α-UO3 (P-3m1), neutral U vacancy, 36-atom cell; r2SCAN meta-GGA; cell spin magnetic moment 5.999 Bohr magnetons; largest atomic spin magnetic moment 0.614 Bohr magnetons
InBSb2(11-20) (P3m1, no. 156), 8.1 Å thick; DFT (PBEsol); EA 4.34 eV
PtNi2Cu5 (I4/mmm), (100) surface, 5.4 Å film; EAM (force field); γ_surf 1.89 J m-2
Cu5Ni2Co3 (P3m1, no. 156), Fe substituting for Cu (Fe_Cu) (site 1 of 5), x_Fe = 20%; DFT-LDA (remark: doubtful); density of states N(E) averaged over approximately EF ± 0.4 eV 0.885 states/eV per atom; spin polarization near EF -22.01 %; cell spin magnetic moment 1.999 Bohr magnetons; largest atomic spin magnetic moment 2.336 Bohr magnetons
Ti3HfC2N2 (R-3m, no. 166), neutral Hf antisite on the Ti site (Hf_Ti) (next to 3 C and 3 N), 32-atom supercell, elemental reference states; r2SCAN+D3(BJ); E_f 0.13 eV
Zn3AuHf4 (Pmm2, no. 25); r2SCAN meta-GGA; a-axis length 3.300 Å; unit-cell edge length b 4.156 Å; c-axis lattice parameter 10.79 Å
InTi, thin film exposing the (001) face, thickness ≈ 10 Å, indexed as {10-10} in the underlying hexagonal cell, Cd substituted for the outermost In; SOGGA; density of states N(E) averaged over approximately EF ± 0.2 eV 1.052 states/eV per atom; spin polarization near EF 9.42 %; largest atomic spin magnetic moment 1.111 Bohr magnetons
Rb2VCl5Br (I4mm), In substituting for V, 1 in 4; HSE12; density of states N(E) averaged over approximately EF ± 0.4 eV 0.003 states/eV per atom; cell spin magnetic moment 2 Bohr magnetons; largest atomic spin magnetic moment 0.993 Bohr magnetons
Sc6SnSe5 (C2/m), Ta substituting for Sc (site 1 of 2), 1 in 24; HSEsol; density of states N(E) averaged over approximately EF ± 0.4 eV 0.401 states/eV per atom
AlPd2Zr3(101) (P4/mmm, no. 123), 11.7 Å thick; DFT (PBEsol); density of states N(E) averaged over approximately EF ± 0.2 eV 0.861 states/eV per atom
AuTlS2 (P4/mbm), (100) surface, 7.4 Å film; r2SCAN+SOC; EA 4.87 eV
InSc4N3 (P63/mmc, no. 194), neutral interstitial Sc (Sc_i), supercell of 48 atoms; r2SCAN+SOC; density of states N(E) averaged over approximately EF ± 0.4 eV 0.279 states/eV per atom
InCuSc(11-20) (P63/mmc, no. 194), 4.5 Å thick; DFT-LDA; density of states N(E) averaged over approximately EF ± 0.2 eV 1.216 states/eV per atom
Nb3Te4 (P63/m, no. 176), Mo substituting for Nb (Mo_Nb), 1 in every 12 substituted; BEEF-vdW (remark: doubtful: it includes the strain energy of another functional's geometry); energy of substitution 0.73 eV
Ni4PtNb (F-43m, no. 216); DFT (PBEsol); V/N 12.0 Å3/atom
CrV4Te4 (I4/m, no. 87); DFT (PBEsol); V/N 19.5 Å3/atom